DFT results

Formula & System & Theory & Remark & Result \\
\hline
Hf(NEtMe)4 adsorbed on bare α-MoO3(010) & coverage 0.77 per nm², intact & HSE06-D3//r2SCAN+rVV10 & not checked against measurements; the program warned about an electronic state; the gap nearly closes, so it's sensitive to the cell and method & ΔE$_{ads}$ (negative means binding) -1.36 eV \\
SiMe3(OEt) adsorbed on amorphous Al2O3 with 7.2 OH per nm² & coverage 0.90 per nm², intact & r2SCAN+rVV10 & not checked against measurements; one small patch, and a learned potential made the glass; the surface is metastable, as it has a lower form & ΔE$_{ads}$ (negative means binding) -1.20 eV \\
PH$_{3}$–MoSi$_{2}$(110) adsorption system (tetragonal substrate, molybdenum/silicon surface termination) & - & optB88-vdW//rev-vdW-DF2 & the same calculation in rev-vdW-DF2 missed its lab check & binding energy to the surface (negative if bound) -1.52 eV \\
CF$_{2}$ on the fluorinated (111) surface of bixbyite Y$_{2}$O$_{3}$ carrying 3.1 bridging F atoms per nm² & coverage 0.52 per nm², intact & r2SCAN+rVV10 & not checked against measurements; at best metastable, as a reacted form is lower in r2SCAN+rVV10 & ΔE$_{ads}$ (negative means binding) -2.36 eV \\